First-principles data

amorphous HfO2 with 6.7 OH/nm², reaction O-H* + Hf(NMe2)4 → O-Hf(NMe2)3* + HNMe2 (Hf(NMe2)4 = tetrakis(dimethylamido)hafnium) at a full inhibitor layer of pyrrole (bound by pyrrole + OH* → C4H4N* + H2O; 3.3 per nm²), 1.19 nm² surface unit cell | optB88-vdW//r2SCAN+rVV10 (remark: not checked against measurements; one patch of a glass that a learned potential made) | adsorbed-product state energy with respect to the isolated reactants -0.52 eV | reaction energy from the separated reactants to the separated products -1.08 eV
the reaction CHC* → C2* + H* on Ru(10-15) | optB88-vdW//rev-vdW-DF2 (remark: not checked against measurements) | energy of reaction with all species adsorbed separately 0.04 eV
bare Cu(111) surface, reaction Ru(tmm)(CO)3 → Ru(tmm)(CO)2* + CO* (Ru(tmm)(CO)3 = tricarbonyl(trimethylenemethane)ruthenium) at a full inhibitor layer of butanethiol (bound by BuSH → C4H9S* + ½ H2; 6.1 per nm²), less one molecule per cell,, 1.48 nm² surface unit cell | optB88-vdW//r2SCAN+rVV10 (remark: not checked against measurements; the inhibitors move aside, over an unknown barrier) | adsorbed-product state energy with respect to the isolated reactants 2.46 eV
fluorinated cubic bixbyite In2O3(111) (bridging F: 3.4 nm⁻²), etch step *InF + *O + HF(g) + H2O(g) → *InF-F + *O-H + H2O(g) (HF splitting its H-F bond over InF and O, with H2O as the proton's relay), at a site with one In that starts bonded to O at 2.15, O at 2.16, O at 2.20, O at 2.25, O at 2.27 and F at 2.28 Å, 1.78 nm² cell | r2SCAN+rVV10 (remark: not checked against measurements; other bonds change too; the path is probably at a poor site; the product isn't quite the equation's) | reaction energy from separated reactants to separated products -1.19 eV | energy change on forming the adsorbed products from the separated reactants -1.70 eV | desorption energy of the gas-phase product 0.52 eV
fluorinated monoclinic ZrO2(001), with 7.5 bridging F per nm², etch step *ZrF2 + HF(g) → *ZrF2-F + H (on 1 O) (HF splitting its H-F bond), surface unit cell of 1.07 nm² | RPBE//r2SCAN+rVV10 (remark: not checked against measurements) | product energy with respect to the separated reactants -0.86 eV
SiH2CH3(ads) → CH3(ads) + SiH2(ads) on Mo(110) | rev-vdW-DF2 (remark: not checked against measurements) | energy of reaction with all species adsorbed separately -0.05 eV
the reaction CH3CH* → CH3* + CH* on Mo/N-terminated β-Mo2N(001) | rev-vdW-DF2 (remark: not checked against measurements) | energy of reaction with all species adsorbed separately -0.56 eV
reaction Al(Me-amd)* → Al* + Me-amd* on Al-terminated RuAl(100), Me-amd: N,N'-dimethylacetamidinate | RPBE//rev-vdW-DF2 (remark: this method puts whole depositions too far uphill) | energy of reaction with all species adsorbed separately -0.63 eV
the reaction Ir(C2H4)(Cp)* → Ir(C2H4)* + (Cp)* on Al/Ir-terminated IrAl(110) | optB88-vdW//rev-vdW-DF2 (remark: this method puts whole depositions too far uphill) | energy of reaction with all species adsorbed separately 0.14 eV
on Rh(211), the step Rh(CF3C(O)CC(CF3)O)(a) → Rh(a) + CF3C(O)CC(CF3)O(a) | r2SCAN+rVV10//rev-vdW-DF2 (remark: this method puts whole depositions too far uphill; the slab's lower magnetic state isn't used) | energy of reaction with all species adsorbed separately 0.06 eV
reaction TaCp(CO)* → Ta(CO)* + (Cp)* on Si-terminated TaSi2(10-12) | optB88-vdW//rev-vdW-DF2 (remark: this method puts whole depositions too far uphill; the surface itself rearranges) | energy of reaction with all species adsorbed separately 1.54 eV
acac* → CH3CCHC(CH3)O* + O* step on the Al/Sc-terminated (111) facet of Al3Sc, acac: acetylacetonate | rev-vdW-DF2 (remark: not checked against measurements) | energy of reaction with all species adsorbed separately -1.69 eV
amorphous SiO2 with 4.1 OH/nm², reaction O-H* + RuCpEt(CO)2 → O-RuEt(CO)2* + CpH (RuCpEt(CO)2 = dicarbonyl(cyclopentadienyl)(ethyl)ruthenium), 1.45 nm² surface unit cell | HSE06-D3(BJ)//r2SCAN+rVV10 (remark: not checked against measurements; one patch of a glass that a learned potential made; the reference surface relaxed to a lower form; the slab has a lower form) | adsorbed-product state energy with respect to the isolated reactants 0.26 eV | reaction energy from the separated reactants to the separated products 1.00 eV | reaction energy from the separated reactants to the separated products, with the surface annealed 0.79 eV | desorption energy of the gaseous by-product 0.74 eV
reaction between adsorbed Al(CH3CH(CH2)CH3)2 and adsorbed TaCl5 yielding Al(CH3CH(CH2)CH3)2Cl and TaCl4 adsorbates on aluminum-terminated Al3Ta(110) | RPBE//rev-vdW-DF2 (remark: this method puts whole depositions too far uphill; a pose with a barely broken bond is lower; the program warned about an electronic state) | energy of reaction with all species adsorbed separately -1.23 eV
amorphous MoO3 with 4.1 OH per nm² (a model of molybdenum's native oxide), reaction O-H* + Hf(NMe2)4 → O-Hf(NMe2)3* + HNMe2 (Hf(NMe2)4 = tetrakis(dimethylamido)hafnium) at a full inhibitor layer of (dimethylamino)trimethylsilane (bound by SiMe3(NMe2) + H* → SiC3H9* + C2H7N; 2.7 per nm²), less one molecule per cell,, 1.46 nm² cell | r2SCAN+rVV10 (remark: not checked against measurements; one patch of a glass that a learned potential made) | adsorbed-product state energy with respect to the isolated reactants -1.93 eV | reaction energy from the separated reactants to the separated products -1.44 eV
the reaction NbF5* + H* → NbF4* + HF* on Si-terminated NbSi2(10-12) | r2SCAN+rVV10//rev-vdW-DF2 (remark: this method puts whole depositions too far uphill) | energy of reaction with all species adsorbed separately 1.03 eV
Si0.5Ge0.5(100) 2×1 with a single H bonded to each dimer atom, etch step (*Ge)(*GeH)(*Si)SiH + F2(g) → (*Ge)(*Si)SiHF + *GeHF (F2 breaking the Si-Ge dimer bond), reactant-state bonds at one Si centre: r(Si–H) = 1.49 Å, r(Si–Si) = 2.36 Å, r(Si–Ge) = 2.40/2.45 Å, cell area = 1.22 nm² | ωB97M-V//r2SCAN+rVV10 (remark: not checked against measurements; one random arrangement of the alloy) | product energy with respect to the separated reactants -7.22 eV | lowest reaction energy found among the sites, separated reactants to product -7.30 eV
surface reaction CH3(a) → CH2(a) + H(a) on Ir(111) with CH3 preadsorbed at 7.8 nm⁻², 1.03 nm² surface supercell | optB88-vdW//rev-vdW-DF2 (remark: not checked against measurements; the layer rearranges into a higher form than its reference, and a lower one may exist; an adsorbed state may be short-lived) | energy of reaction with all species adsorbed separately 0.12 eV
reaction Ni(CH2CHCH2)(Cp)* → Ni(Cp)* + CH2CHCH2* on Ni(111) | rev-vdW-DF2 (remark: this method puts whole depositions too far uphill) | energy of reaction with all species adsorbed separately -1.52 eV
surface reaction Al(CH3)F_ads → Al(CH3)_ads + F_ads on NiAl(110), Al/Ni termination | optB88-vdW//rev-vdW-DF2 (remark: this method puts whole depositions too far uphill) | energy of reaction with all species adsorbed separately 0.77 eV
reaction HMe-amd* → Me-amd* + H* on Si-terminated IrSi(011) (axes b < a < c), HMe-amd: N,N'-dimethylacetamidine, Me-amd: N,N'-dimethylacetamidinate | rev-vdW-DF2 (remark: not checked against measurements) | energy of reaction with all species adsorbed separately -0.25 eV
amorphous WO3 with 4.1 OH per nm² (a model of tungsten's native oxide), reaction [C4H12NSi]H* + HfCl4 → [C4H12NSi]HfCl3* + HCl at a full inhibitor layer of bis(dimethylamino)dimethylsilane (bound by SiMe2(NMe2)2 + 2 H* → SiC4H13N* + C2H7N; 2.0 per nm²), 1.46 nm² cell | optB88-vdW//r2SCAN+rVV10 (remark: not checked against measurements; a product has no bond to the surface, and might desorb; one patch of a glass that a learned potential made; other bonds change too; the reference layer relaxed to a lower form) | reaction energy from the separated reactants to the separated products 0.32 eV
the reaction SiCl3OC(CH3)(CHC(CH3)(O))* → SiCl2OC(CH3)(CHC(CH3)(O))* + Cl* on Ru/Si-terminated CsCl-type RuSi(110) | RPBE//rev-vdW-DF2 (remark: not checked against measurements; a lower, chelated state may have been missed) | energy of reaction with all species adsorbed separately -0.68 eV
surface reaction CH3C(CH3)O_ads → CH3CCH3_ads + O_ads on TiN(100), N/Ti termination | RPBE//rev-vdW-DF2 (remark: not checked against measurements) | energy of reaction with all species adsorbed separately 0.46 eV